{"formula": "Hf2Zr2Co2In5", "sg": "P2/m, no. 10", "case": "point defect v_Zr (q = 0), 33-atom cell, from the pure elements", "xc": "HSE06", "remark": "doubtful: it includes the strain energy of another functional's geometry", "formation energy E_f [eV]": 2.84}
{"formula": "In4Al2N3P3", "sg": "Cm, no. 8", "case": "point defect v_In (q = 0) (next to 1 N and 3 P), 36-atom cell, from the pure elements", "xc": "HSE06", "remark": "doubtful: it includes the strain energy of another functional's geometry", "formation energy E_f [eV]": 2.67}
{"formula": "CdIn5Ga2As6Sb2", "sg": "P1, no. 1", "case": "close pair", "xc": "r2SCAN-L", "calculated HOMO-LUMO energy gap ΔEHL [eV]": 0.000}
{"formula": "CsCl-type TiCo", "case": "point defect Bi_Co, 1 in 16", "xc": "r2SCAN+rVV10", "average DOS within approximately ±0.4 eV of the Fermi level [states/eV per atom]": 0.725, "spin polarization near EF [%]": 61.28, "total spin magnetic moment of the cell [μ_B]": 15.94, "largest atomic spin magnetic moment [μ_B]": 1.539}
{"formula": "RuPt2NiAl4", "sg": "I4/mmm, no. 139", "case": "point defect Co_Ni, 1 in 4", "xc": "r2SCAN", "a-axis lattice constant [Å]": 5.774, "lattice parameter c [Å]": 6.445, "mean distance between the dopant and its 14 nearest neighbours [Å]": 2.759, "ΔV_atom/V_atom [%]": -0.272}
{"formula": "Sr2Ag2Ga", "sg": "C2/c, no. 15", "xc": "r2SCAN", "separation of the closest pair of atoms [Å]": 2.782}
{"formula": "K3TeH", "sg": "Pm-3m, no. 221", "case": "point defect S_Te, 1 in 8", "xc": "HSE06", "remark": "doubtful: it includes the strain energy of another functional's geometry", "energy of substitution [eV]": 0.60}
{"formula": "InGaSe3", "sg": "C2/m, no. 12", "case": "atomically thin sheet, 2 layers", "xc": "rVV10", "harmonic average of the effective mass of holes over crystal directions [m_0]": 0.803}
{"formula": "LiTaCoAl", "sg": "F-43m", "xc": "HSE06", "calculated maximum gap around the Fermi energy [eV]": 1.450, "calculated HOMO-LUMO energy gap ΔEHL [eV]": 1.450}
{"formula": "Mo3WCr9", "sg": "R3m, no. 160", "xc": "PET-OMat-S (machine-learned potential)", "speed of sound (shear waves, polycrystal) [km s⁻¹]": 2.642, "θD from elastic constants [K]": 376.8}
{"formula": "Mg2Ga", "sg": "P-62m", "case": "(10-10) surface, 14.0 Å film", "xc": "PBEsol+D3(BJ)", "average DOS within approximately ±0.2 eV of the Fermi level [states/eV per atom]": 0.382}
{"formula": "Ag3BiTe4", "sg": "C2/m, no. 12", "case": "point defect P_Te (next to 4 Ag and 2 Bi), 1 in 12", "xc": "LDA", "remark": "doubtful: it includes the strain energy of another functional's geometry", "energy of substitution [eV]": 0.77}
{"formula": "Zr5Ti5Ge6", "sg": "Amm2", "case": "neutral Ti vacancy (5-fold site), 32-atom cell", "xc": "r2SCAN+SOC", "average DOS within approximately ±0.4 eV of the Fermi level [states/eV per atom]": 0.585}
{"formula": "Ti5Al2C3 MAX phase", "case": "point defect Ru_Al, 1 in 8", "xc": "r2SCAN+rVV10", "average DOS within approximately ±0.4 eV of the Fermi level [states/eV per atom]": 0.436}
{"formula": "In2AlP3", "sg": "Cmc2_1, no. 36", "case": "(110) surface plane, 11.9 Å film", "xc": "PBEsol", "surface energy per unit area [J/m²]": 0.67}
{"formula": "Mo2Si5C7", "sg": "R3m, no. 160", "xc": "r2SCAN", "average DOS within approximately ±0.4 eV of the Fermi level [states/eV per atom]": 0.254}
{"formula": "TaPt2SSe5", "sg": "Cm", "case": "neutral Se vacancy (site 1 of 5), 36-atom cell", "xc": "r2SCAN+D3(BJ)", "mean outward relaxation of the nearest neighbours around the defect [Å]": 0.034, "displacement d_max of the most displaced host atom [Å]": 0.823}
{"formula": "NbW2S4Te2", "sg": "Cm, no. 8", "case": "atomically thin sheet, 1 layer", "xc": "HSE06", "remark": "doubtful: it includes the strain energy of another functional's geometry", "E_form [eV per atom]": -0.71}
{"formula": "TaRuCo2", "sg": "I4/mmm, no. 139", "case": "(100) surface plane, 3.7 Å film", "xc": "r2SCAN", "average DOS within approximately ±0.2 eV of the Fermi level [states/eV per atom]": 0.940, "spin polarization near EF [%]": -22.57, "largest atomic spin magnetic moment [μ_B]": 1.598}
{"formula": "Sn3GeS4Se4", "sg": "Pm", "case": "sheet, 2 layers", "xc": "r2SCAN+D3(BJ)", "cleavage energy [J/m²]": 0.31}
{"formula": "CrMnO2F2", "sg": "Cmmm, no. 65", "xc": "HSEsol", "total magnetic moment per atom [μB/atom]": 1.17}
{"formula": "Pd6CuAs", "sg": "C2/m, no. 12", "case": "point defect Au_Cu, 1 in 4", "xc": "HSEsol", "average DOS within approximately ±0.4 eV of the Fermi level [states/eV per atom]": 0.410}
{"formula": "YAgW2O8", "sg": "C2/m", "xc": "r2SCAN+rVV10", "calculated maximum gap around the Fermi energy [eV]": 3.289, "calculated HOMO-LUMO energy gap ΔEHL [eV]": 3.289}
{"formula": "Nb2MoWS6Se2", "sg": "P1, no. 1", "xc": "r2SCAN+D3(BJ)", "theoretical density [g/cc]": 5.893, "average nearest-neighbor distance [Å]": 2.436, "a-axis lattice constant [Å]": 6.409, "lattice parameter b [Å]": 6.582, "lattice parameter c [Å]": 6.585, "average distance d_avg from Mo to the 6 nearest atoms [Å]": 2.459}